{"compound": "reaction Ti(NH2)Cp2* + H* → Ti(NH2)(Cp)* + CpH* on N/Ti-terminated TiN(100)", "method": "rev-vdW-DF2", "remark": "this method puts whole depositions too far uphill", "ΔE_rxn (species adsorbed separately) [eV]": 0.25}
{"compound": "rutile TiO2", "space_group": "P42/mnm", "system": "Pd on Ti's site, charge -1, spin 1/2, about D2h symmetry, nucleus: Ti with 6 O at 1.87 to 2.00 Å, 3.58 Å from the atom with the most spin, mean of 4 alike", "method": "DD-PBE0 on HSE06 geometries", "remark": "hardly checked against measurements for such a metal", "⁴⁷Ti Fermi contact term a_iso [MHz]": 1.95, "dipolar hyperfine constant T for ⁴⁷Ti (A∥ = a_iso + 2T) [MHz]": 0.71}
{"compound": "hexagonal silicon carbide (SiC)", "space_group": "#186", "system": "interstitial oxygen at an a-type threading edge dislocation (TED), 4H form, slip vector 1/3⟨11-20⟩ on (1-100), line sense along [0001], best core structure found by energy, defect repeat distance along the line 10.1 Å", "method": "r²SCAN", "remark": "not checked against measurements", "+2/+1 charge-state transition energy at the dislocation core, referenced to the bulk valence band edge [eV]": 0.77, "+1/0 charge-state transition energy at the dislocation core, referenced to the bulk valence band edge [eV]": 1.29, "(0/-2) transition level above the bulk valence band maximum for the defect in bulk material [eV]": 2.01}
{"compound": "a shorted capacitor of wurtzite Al0.86Sc0.14N (0001) between Ti(0001) electrodes", "system": "8 cation planes thick, ordered alloy with zigzag chains of the rarer cation, hcp Ti strained to fit the film, single domain, at the interface that the polarization points toward", "method": "r2SCAN+rVV10", "remark": "not checked against measurements; an interface reacted", "distance between the film's outermost cation plane and the first electrode plane [angstrom]": 2.57, "electrode rumpling (first atomic layer) [angstrom]": 0.98, "areal charge density σ of the nearer electrode half from Bader analysis [e/nm²]": 1.42, "average Bader charge of the film's outermost N atoms [e]": -2.34, "max. height of film N above the film's terminating cation layer [angstrom]": -0.21}
{"compound": "monoclinic zirconium dioxide", "space_group": "#14", "system": "Pt atom occupying a Zr lattice site (PtZr), μ_tot(q = +1) = 1 μB, μ_tot(q = 0) = 0 μB", "method": "DD-r2SCAN", "remark": "such values missed their lab check", "emission linewidth at 0 K for electron capture by the +1 charge state [eV]": 0.52}
{"compound": "gas-phase protolysis Rh(acac)(cod) + (CH3)2NNH2 → Rh(CH3N(CH3)NH)(cod) + Hacac", "system": "Hacac: acetylacetone (enol), acac: acetylacetonate, cod: 1,5-cyclooctadiene", "method": "PW6B95-D3(BJ)//ωB97X-D3(BJ)", "remark": "the same calculation in ωB97M-V missed its lab check on transition metals' reaction enthalpies", "enthalpy of reaction at 298 K [kJ/mol]": 93.7}
{"compound": "cubic diamond (carbon)", "system": "interstitial H paired with As on a lattice site (H_i–As_C), net magnetization 1 μB (q = +1), 0 μB (q = 0), metastable geometry for q = +1", "method": "r²SCAN", "remark": "the pair isn't bound at some charges; such energies were too low in their lab check", "vertical emission energy for radiative electron capture at charge state +1 [eV]": 2.39, "vertical photoionisation energy for electron release from charge state 0 [eV]": 3.25, "Eem for hole capture at q = 0 (vertical, if radiative) [eV]": 1.11, "vertical valence-band-to-defect transition energy, initial charge +1 [eV]": 1.97}
{"compound": "a-GaZnO (Ga:Zn = 2:1)", "system": "Ga atom (bonded to 4 O; 3.85 Å from the defect) at an O vacancy (charge 0; the missing O was bonded to 3 Ga; nearest metals Ga at 1.3 Å, Ga at 1.8 Å, Ga at 2.9 Å, Zn at 3.4 Å and Ga at 3.5 Å)", "method": "HSE06 on r2SCAN geometries", "remark": "such values missed their lab check; a learned potential made the glass; includes a lasting rearrangement of the glass", "NQCC C_Q for Ga-71 [MHz]": 22.0}
{"compound": "SiO2/GaN structure with polar interfaces", "system": "N dangling bond (backed by three Ga) with O in place of the N (charge 0; 1.1 Å into the GaN from the interface at the N face (000-1) of GaN; nearest its centre are O at 0.0 Å, Ga at 1.9 Å and Ga at 1.9 Å) in a stack", "method": "PBEsol on HSE06 geometries", "remark": "atoms' shifts narrowly missed their lab check; one small model of the interface", "average initial-state Ga 2p BE shift due to the defect for 3 atoms 1.9 Å from its center [eV]": 0.08, "defect-induced initial-state Ga 2p core-level shift for one atom 2.9 Å from the defect center [eV]": -0.02, "average initial-state N 1s BE shift due to the defect for 2 atoms 2.9 Å from its center [eV]": -0.04, "defect-induced initial-state N 1s core-level shift for one atom 3.0 Å from the defect center [eV]": -0.03, "defect-induced initial-state O 1s core-level shift for one atom 3.0 Å from the defect center [eV]": -0.09, "average initial-state N 1s BE shift due to the defect for 2 atoms 3.1 Å from its center [eV]": 0.09}
{"compound": "Mo45Si30C25 (amorphous)", "system": "structure obtained by quenching the liquid", "method": "PBEsol", "remark": "some light atoms bonded to each other; a learned potential made the glass", "typical distance from each C atom to its closest C neighbor [angstrom]": 2.76, "typical C-to-nearest-Si distance [angstrom]": 2.45, "typical C-to-nearest-Mo distance [angstrom]": 2.09, "typical distance from each Si atom to its closest Si neighbor [angstrom]": 2.51, "typical Si-to-nearest-Mo distance [angstrom]": 2.48, "typical distance from each Mo atom to its closest Mo neighbor [angstrom]": 2.78}
{"compound": "zinc-blende indium(III) phosphide", "system": "missing P atom paired with a Be atom occupying an In lattice site (VP–BeIn), charge 0, Cs symmetry, local vibrational mode: the 2nd highest of 9", "method": "RPBE at r2SCAN's lattice", "harmonic mode frequency ω (64-site supercell, Brillouin zone sampled at one point) [cm⁻¹]": 582}
{"compound": "α-cristobalite SiO2(101) with 4.9 single silanols per nm²", "system": "O atom (in C9H17N2O3Ti; bonded to 2 O) of the adsorbed product of the step O-Ti(C5H5)(NMe2)2* + O3 → O-Ti(NMe2)2(C5H5O3)* (earlier: TiCp(NMe2)3 binds at O-H and loses NMe2 as HNMe2), coverage 0.61 per nm²", "method": "r2SCAN on r2SCAN+rVV10 geometries", "remark": "the product may have lower forms; less sure, as electrons probably drifted into a level that the hole pulls down", "Bader charge of O with the core hole (hole charge included) [e]": 0.02, "extra electrons in the adsorbate's Bader volumes with the core hole relative to the ground state (overestimate of charge transfer)": 0.09}
{"compound": "the gas-phase protolysis MoH2(EtCp)2 + CH3OH → MoH(CH3O)(EtCp)2 + H2", "method": "ωB97M-V//ωB97X-D3(BJ)", "remark": "this method missed its lab check on activation energies", "H(TS) − H(separated reactants) at 298 K on the singlet (S = 0) surface [kJ/mol]": 222.4}
{"compound": "amorphous indium gallium zinc oxide with an atomic ratio of In:Ga:Zn = 1:3:2", "system": "Ga atom (with a share of the trapped electrons; neighbours O at 1.88, 1.95 and 1.98 Å; nearest metal Ga at 2.52 Å; 1.64 Å from the defect) at an O vacancy holding one H (charge -1; as H on metal; the missing O was bonded to 2 Ga and 1 Zn; nearest metals Ga at 1.5 Å, Ga at 1.6 Å, Zn at 2.0 Å, Ga at 3.5 Å and Zn at 3.5 Å)", "method": "HSE06 on r2SCAN geometries", "remark": "such values missed their lab check; a learned potential made the glass; metals trap two of the electrons, and in HSE06 such forms are almost never as stable as charge +1", "NQCC C_Q for Ga-71 [MHz]": -28.6, "ηQ": 0.61}
{"compound": "N dangling bond (backed by two Si) with O in place of the N near the interface of Si3N4 on the polar faces of GaN", "system": "2.7 Å into amorphous Si3N4 from interface 1 (Ga face, (0001), of GaN)", "method": "HISS", "remark": "one site in one model; shallow levels aren't counted", "equilibrium defect charge state across the full band gap of GaN [e]": 0.00}
{"compound": "amorphous indium gallium zinc oxide with an atomic ratio of In:Ga:Zn = 4:2:3", "system": "O atom (bonded to 1 Ga and 2 Zn; 3.63 Å from the defect) at an O vacancy (charge 0; the missing O was bonded to 2 In and 2 Zn; nearest metals Zn at 1.8 Å, In at 1.9 Å, Zn at 2.1 Å, In at 2.4 Å and Ga at 3.4 Å)", "method": "r²SCAN", "remark": "not checked against measurements; a learned potential made the glass; with the core hole its sign may differ", "initial-state contribution to the O 1s binding energy shift from the average over O atoms in the defect-free film [eV]": -0.36, "ΔEB(O 1s, initial state) with respect to the same site in the defect-free cell [eV]": 0.15}